DFT results

According to DD-r2SCAN, a V_Ga center in beta-Ga2O3 (space group C2/m, No. 12) (on the Ga site with 4 O neighbours at a mean 1.84 Å, net spin 3 μB at charge +2 and 2 μB at charge +1) (remark: the same atoms are lower as another defect; the spin is unsure; such values missed their lab check) has a Franck–Condon shift d_FC in charge state +2, from the geometry of charge state +1 of 1.23 eV, a dimensionless Huang–Rhys coupling constant S for the defect relaxing in charge state +2 from its charge +1 geometry of 32, an effective harmonic phonon energy of the q = +2 potential energy curve in the +2/+1 configuration coordinate diagram of 33 meV, a Franck–Condon shift d_FC in charge state +1, from the geometry of charge state +2 of 1.60 eV, a dimensionless Huang–Rhys coupling constant S for the defect relaxing in charge state +1 from its charge +2 geometry of 39 and an effective harmonic phonon energy of the q = +1 potential energy curve in the +2/+1 configuration coordinate diagram of 37 meV.

At the DFT-LDA level, perovskite NaTaO3 ((001) film at +3% biaxial strain, space group Cc, pseudocubic axes a ≤ b) (remark: the same calculation in r2SCAN+rVV10 missed its lab check; the cell is polar, so this may be a frozen ferroelectric's response; r2SCAN+rVV10 missed a lab check of how strain shifts anatase's soft mode; the soft mode is very sensitive to the pseudopotentials) shows a polar soft-mode frequency ω_SM along a of 75 1/cm, a soft phonon frequency for polarization along b of 75 1/cm, a frequency of the soft mode polarized along c of 46 1/cm, a fractional soft-mode contribution to ε_ion along a of 0.37, a fractional soft-mode contribution to ε_ion along b of 0.37 and a fraction of the c-axis ionic permittivity due to the soft mode of 0.36.